bare Mo(110), reaction C8H20NSi* → CH2* + C7H18NSi* at a full inhibitor layer of butyl(dimethylamino)dimethylsilane (bound by SiMe2(nBu)(NMe2) → SiC8H20N* + ½ H2; 2.0 per nm²), 1.54 nm² cell / transition-state theory on rev-vdW-DF2//r²SCAN+rVV10 (remark: r2SCAN+rVV10 missed its lab check on layers' densities and losses; an unconfirmed saddle; faster ways of decomposing weren't searched; the product can fall back, so it assumes a further step that takes 1 s; the products may lie far above their lowest places; with estimated vibrations) / log10 of the site-normalised net rate (s⁻¹) at 150 °C, parallel reactions not considered 2.7 / log10 of the site-normalised net rate (s⁻¹) at 250 °C, parallel reactions not considered 2.1 / log10 of the site-normalised net rate (s⁻¹) at 350 °C, parallel reactions not considered 1.8 / log10 of the site-normalised net rate (s⁻¹) at 450 °C, parallel reactions not considered 1.6
bare TiN(100), reaction C6H5S* + H2 → PhSH + H* at a full inhibitor layer of benzenethiol (bound by PhSH → C6H5S* + ½ H2; 2.8 per nm²), 1.78 nm² cell, gas at 10 Pa / transition-state theory on r²SCAN+rVV10 (remark: this method missed its lab check on layers' densities and losses; other bonds change too; the loss may only thin the layer) / log10 of the site-normalised net rate (s⁻¹) at 150 °C, parallel reactions not considered -18.5 / log10 of the site-normalised net rate (s⁻¹) at 250 °C, parallel reactions not considered -13.4 / log10 of the site-normalised net rate (s⁻¹) at 350 °C, parallel reactions not considered -10.0 / log10 of the site-normalised net rate (s⁻¹) at 450 °C, parallel reactions not considered -7.6
clean tungsten (110) surface, (cyclopentadienyl)tris(dimethylamido)zirconium adsorbed on a full inhibitor layer of (dimethylamino)trimethylsilane (bound by SiMe3(NMe2) → SiC5H14N* + ½ H2; 2.0 per nm²), less one molecule per cell,, 1.48 nm² periodic slab model / optB88-vdW//r²SCAN+rVV10 (remark: not checked against measurements) / non-dissociative adsorption energy (negative if bound) -1.79 eV
aminated m-HfO2(001) (3.8 μ-NH2 and 3.8 μ-OH per nm²), RuO4 adsorbed, 1.06 nm² periodic slab model / r²SCAN+rVV10 (remark: not checked against measurements; includes a rearrangement of the surface; the slab has a lower form) / non-dissociative adsorption energy (negative if bound) -0.94 eV
clean copper (111) surface, reaction Ru(EtCp)(dmpd) → C14H19Ru* + H* (by C-H scission; Ru(EtCp)(dmpd) = (2,4-dimethylpentadienyl)(ethylcyclopentadienyl)ruthenium) at a full inhibitor layer of aniline (bound by aniline → C6H6N* + ½ H2; 5.4 per nm²), less one molecule per cell,, cell footprint 1.48 nm², gas pressure set to 10 Pa / transition-state theory on r²SCAN+rVV10 (remark: not checked against measurements; a structure isn't fully relaxed; a surface atom is drawn up, over an unknown barrier; from a constrained structure, not a true saddle; the final products' energy is unknown; with estimated vibrations) / log10 of the site-normalised net rate (s⁻¹) at 150 °C, parallel reactions not considered -32.7 / log10 of the site-normalised net rate (s⁻¹) at 250 °C, parallel reactions not considered -26.7 / log10 of the site-normalised net rate (s⁻¹) at 350 °C, parallel reactions not considered -22.5
Ru(0001)-(1×1)-H with H in fcc sites, reaction MoF6 → MoF5* + F*, 1.01 nm² periodic slab model / rev-vdW-DF2//r²SCAN+rVV10 (remark: r2SCAN+rVV10 missed its lab check on barriers; a structure isn't fully relaxed; the saddle may be that of another motion) / activation energy from the adsorbed state 1.69 eV
amorphous SiO2 with 4.1 OH per nm², HfCl4 adsorbed on a full inhibitor layer of phenylphosphonic acid (bound by PhPO3H2 + OH* → PC6H6O3* + H2O; 3.4 per nm²), 1.45 nm² cell / rev-vdW-DF2//r²SCAN+rVV10 (remark: not checked against measurements; includes a rearrangement of the surface; one patch of a glass that a learned potential made; the slab has a lower form) / non-dissociative adsorption energy (negative if bound) -1.15 eV
NH2/H-terminated Si(100)-(2×1) (one of each per dimer, all NH2 on the same side of the dimer row), reaction Si-H* + Ru(EtCp)2 → Si-Ru(EtCp)* + EtCpH (Ru(EtCp)2 = bis(ethylcyclopentadienyl)ruthenium) at a full inhibitor layer of butanethiol (bound by BuSH + NH2* → C4H9S* + NH3; 3.4 per nm²), less one molecule per cell,, cell footprint 1.18 nm², gas pressure set to 10 Pa / transition-state theory on optB88-vdW//r²SCAN+rVV10 (remark: not checked against measurements; its electronic state is in doubt; the separated products may be too high; with estimated vibrations) / E_A (Arrhenius) for volatile product desorption at 250 °C 1.33 eV / decadic logarithm of the rate constant for release of the gaseous product from the surface in s⁻¹ at 250 °C 8.2
β-Si3N4(0001) surface terminated with 6.0 Si-H and 6.0 NH groups per nm², reaction Si-H* + MoCl5 → Si-Cl* + MoHCl4, cell footprint 1.50 nm², gas pressure set to 10 Pa / transition-state theory on HSE06-D3(BJ)//r²SCAN+rVV10 (remark: r2SCAN+rVV10 missed its lab check on sticking probabilities; includes a rearrangement of the surface; the adsorbed molecule has a nearly broken bond; with estimated vibrations) / Arrhenius activation energy of the reaction from the adsorbed state at 250 °C 1.63 eV / log10 of the forward rate constant from the adsorbed state (s⁻¹) at 250 °C -3.6
O-Ru(C6H6)(chd·H)*-modified a-TiO2 (4.1 OH per square nanometre), the chemisorbed product of O-H* + Ru(C6H6)(chd) → O-Ru(C6H6)(chd·H)*, reaction Ru(C6H6)(chd·H)* + H2 → RuH(C6H6)* + chd·H2, 1.46 nm² periodic slab model / HSE06-D3(BJ)//r²SCAN+rVV10 (remark: not checked against measurements; a lower path may exist; one patch of a glass that a learned potential made) / activation energy from the adsorbed state 1.08 eV / energy of the transition state with respect to the separated reactants 0.96 eV
a-Al2O3 (7.2 OH/nm²), reaction O-H* + SiMe2(C2H4CF3)(NMe2) → O-SiMe2(C2H4CF3)* + HNMe2 (SiMe2(C2H4CF3)(NMe2) = (dimethylamino)dimethyl(3,3,3-trifluoropropyl)silane), 1.11 nm² periodic slab model / r²SCAN+rVV10 (remark: not checked against measurements; one patch of a glass that a learned potential made; the slab has a lower form) / reaction energy with the products still adsorbed, referenced to the separated reactants -2.10 eV / energy of desorption of the volatile product 0.82 eV
amorphous WO3 with 4.1 OH/nm² (model of the native oxide on W), reaction MoCl5 → MoCl4* + Cl* at a full inhibitor layer of 3-hexyne (bound by hexyne + H* → C6H11*; 2.7 per nm²), 1.46 nm² periodic slab model / HSE06-D3(BJ)//r²SCAN+rVV10 (remark: not checked against measurements; one patch of a glass that a learned potential made) / reaction energy with the products still adsorbed, referenced to the separated reactants -1.21 eV
bare cubic-phase TaN(100) with a distortion, reaction Ru(dmbd)(CO)3 → RuC9H10O3* (in which its C bonds to the surface's N; Ru(dmbd)(CO)3 = tricarbonyl(2,3-dimethylbutadiene)ruthenium), cell footprint 1.54 nm², gas pressure set to 10 Pa / transition-state theory on rev-vdW-DF2//r²SCAN+rVV10 (remark: this method missed its lab check on sticking probabilities; a structure isn't fully relaxed; includes a rearrangement of the surface; its electronic state is in doubt; the adsorbed molecule has a nearly broken bond; the ideal slab's distortion is peculiar to this cell; the product can fall back, so it assumes a further step that takes 1 s; with estimated vibrations) / log10 of the site-normalised net rate (s⁻¹) at 150 °C, parallel reactions not considered -3.5 / log10 of the site-normalised net rate (s⁻¹) at 250 °C, parallel reactions not considered -2.7 / log10 of the site-normalised net rate (s⁻¹) at 350 °C, parallel reactions not considered -2.1 / log10 of the site-normalised net rate (s⁻¹) at 450 °C, parallel reactions not considered -1.8
Mo native oxide, modeled as a-MoO3 with 4.1 OH/nm², bis(ethylcyclopentadienyl)ruthenium adsorbed on a full inhibitor layer of 3-hexyne (bound by hexyne + H* → C6H11*; 2.7 per nm²), 1.46 nm² periodic slab model / r²SCAN+rVV10 (remark: one patch of a glass that a learned potential made) / shortest distance from the molecule's Ru to an inhibitor's H 3.08 Å / precursor Ru height relative to the top of the undisturbed layer (highest heavy atom) 0.7 Å / total Bader charge of the adsorbed molecule 0.02 e